DFT results

Calculations on LuTaOs2 (Pm-3m) with r²SCAN yield a magnetic moment of 0.00 μB/atom. Calculations on lead platinum oxide (Pb2Pt5O12) (R-3) with r2SCAN+rVV10 yield a magnetic moment of 0.00 μB/atom. Calculations on magnesium palladium bromide (MgPdBr6) (R-3) with r2SCAN+rVV10 yield a magnetic moment of 0.00 μB/atom. With GGA-PBE, we obtain for calcium iron phosphide (CaFe2P2) (I4/mmm) a magnetic moment of 0.00 μB/atom. With r²SCAN, we obtain for Co3RuSb8 (P2/m) a magnetic moment of 0.00 μB/atom. With r²SCAN, we obtain for Pd6As2Se11 (P1) a magnetic moment of 0.00 μB/atom. Calculations on sodium silver bromide (Na4AgBr5) (I4/mmm) with r2SCAN+rVV10 yield a magnetic moment of 0.00 μB/atom. With GGA-PBEsol, we obtain for MgNi4Cu (F-43m) a magnetic moment of 0.00 μB/atom. With r²SCAN, we obtain for intermetallic LaPdAl (Pnma) a magnetic moment of 0.00 μB/atom. With r2SCAN+rVV10, we obtain for C4N6 (Cmce) a magnetic moment of 0.00 μB/atom. Calculations on GaAlPoTe4 (I-4) with r2SCAN+rVV10 yield a magnetic moment of 0.00 μB/atom. Calculations on lithium chromium selenide (LiCrSe2) (P6_3mc) with r²SCAN yield a magnetic moment of 0.75 μB/atom. Calculations on zinc perrhenate (P-3m1) with r2SCAN+rVV10 yield a magnetic moment of 0.00 μB/atom. With r²SCAN, we obtain for cobalt rhenium fluoride (CoReF6) (R-3) a magnetic moment of 0.00 μB/atom. Calculations on CuFe(CO3)2 (R-3) with r²SCAN yield a magnetic moment of 0.50 μB/atom. Calculations on BaAlGeBi (I4/mmm) with GGA-PBE yield a magnetic moment of 0.00 μB/atom. Calculations on mixed-valence perovskite CsAuI3 with r2SCAN+rVV10 yield a magnetic moment of 0.00 μB/atom. Calculations on lithium nitride (Li11N4) (P-6m2) with r²SCAN yield a magnetic moment of 0.07 μB/atom. With r2SCAN+rVV10, we obtain for chalcopyrite ZnSiSb2 a magnetic moment of 0.00 μB/atom. With r2SCAN+rVV10, we obtain for intermetallic SrPd2Cd2 (I4/mmm) a magnetic moment of 0.00 μB/atom. Calculations on Mn2TlSbTe (I41md) with r²SCAN yield a magnetic moment of 0.00 μB/atom. Calculations on Magnéli phase trivanadium pentoxide (P2/c) with HSE yield a magnetic moment of 0.12 μB/atom. With r2SCAN+rVV10, we obtain for sodium thallium bismuth fluoride (NaTl2BiF6) (C2/m) a magnetic moment of 0.00 μB/atom. With rev-vdW-DF2, we obtain for dimercury dichloride (I4/mmm) a magnetic moment of 0.00 μB/atom.